## berlinite (aluminium phosphate) (P3_121)
evGW0 from r2SCAN results
evGW0 direct band gap: 10.19 eV

## Li5Ga2Al3O10 (C2/m)
evGW0 from PBE results
evGW0 direct band gap: 8.38 eV

## Cs2Li2SnO4 (P-1)
evGW0 from r2SCAN results
evGW0 direct band gap: 5.63 eV

## AuLiS (Fddd)
evGW0 from r2SCAN results
evGW0 direct band gap: 2.58 eV

## boron oxyfluoride (Pca2_1)
evGW0 from PBE results
evGW0 direct band gap: 13.53 eV

## AlLiNa2P2 (P-4m2)
evGW0 from PBE results
evGW0 direct band gap: 2.52 eV

## strontium fluorosilicate (Fm-3m)
evGW0 from PBE results
evGW0 direct band gap: 12.72 eV

## Ca3SiH2 (Pnma)
evGW0 from r2SCAN results
evGW0 direct band gap: 1.32 eV